Computed values

Calculations on the reaction O-[C3H9Si]* + Ru(acac)2(CO)2 → O-Ru(acac)(CO)2* + [C3H9Si]acac (Ru(acac)2(CO)2 = bis(acetylacetonato)dicarbonylruthenium) at a full inhibitor layer of (dimethylamino)trimethylsilane (bound by SiMe3(NMe2) + H* → SiC3H9* + C2H7N; 2.8 per nm²), less one molecule per cell, on amorphous SiO2 surface bearing 4.1 OH groups per nm² (1.45 nm² cell, gas at 10 Pa) with transition-state theory on ωB97M-V//r2SCAN+rVV10 (remark: not checked against measurements; a higher saddle may lie on the way; crowded by its periodic images; one patch of a glass that a learned potential made; the slab has a lower form; with estimated vibrations) yield a common logarithm of the net per-site reaction rate in s⁻¹ at 150 °C, competition from other reactions ignored of -27.7, a common logarithm of the net per-site reaction rate in s⁻¹ at 250 °C, competition from other reactions ignored of -23.1 and a common logarithm of the net per-site reaction rate in s⁻¹ at 350 °C, competition from other reactions ignored of -20.0.